Calculated properties

| Crystal | Case | Theory | Remark | Principal ³³S hyperfine value (smallest in size) [MHz] | Principal ³³S hyperfine value (middle in size) [MHz] | Principal ³³S hyperfine value (largest in size) [MHz] |
|---|---|---|---|---|---|---|
| Ge | Bi on a lattice site complexed with S on a lattice site (Bi_Ge–S_Ge), at the measured lattice, charge 0, spin 1/2, about Cs symmetry, nucleus: S with 3 Ge at 2.31 to 2.67 Å, part of the defect, 2.67 Å from the atom with the most spin | HSE06 hybrid DFT | this charge is never the stable one; sensitive to the k-mesh; the isotropic part lacks core polarization | 79.5 | 80.7 | 110 |